First-principles data

r2SCAN meta-GGA gives amorphous TiO2 with one added Ir atom (total cell charge +1, mean over cells of the lowest-energy site) (remark: this method missed its lab check; a learned potential made the glass) a distance from Ir to its nearest neighbor of 1.97 Å.
harmonic transition-state theory on rev-vdW-DF2 gives the reaction CH3OH* + F* → CH3O* + HF* on Mo(321) precovered with 10.8 F per nm² (1.11 nm² cell) (remark: this method missed its lab check on clean surfaces' barriers) a log10 of the site-normalized forward rate constant in s⁻¹ at unit coverages, 200 °C of 10.8, a log10 of the site-normalized forward rate constant in s⁻¹ at unit coverages, 300 °C of 11.2, a log10 of the site-normalized forward rate constant in s⁻¹ at unit coverages, 400 °C of 11.5 and a log10 of the reverse rate constant in s⁻¹ at 300 °C, per site at unit coverages of 8.5.
rev-vdW-DF2 predicts that the reaction Al(CH3)2Cl* → Al(CH3)Cl* + CH3* on Al/Sc-terminated Al3Sc(111) precovered with 8.6 CH3 per nm² (1.16 nm² cell) has a stretched Al-C bond length in the TS geometry (bond breaking) of 2.30 Å, a ν_imag of the transition state (magnitude, slab frozen) of 258 1/cm, a net adsorbate charge at the transition state from Bader analysis of -0.70 e and an E_ZPE(TS) − E_ZPE(IS) of -0.01 eV.
rev-vdW-DF2 gives the band of the Si-H stretch of SiH bonded to two Cl and N (one mode per cell) at the reacting site after the step N-H* + SiHCl3 → N-SiHCl2* + HCl on β-Si3N4(0001) with NH2 and NH coverages of 6.0 and 6.0 nm⁻² (cell covering 1.5 square nanometres) (remark: not checked against measurements; the product may have lower forms) an IR band intensity per simulation cell (electric field along the surface normal) of 0.6 km/mol.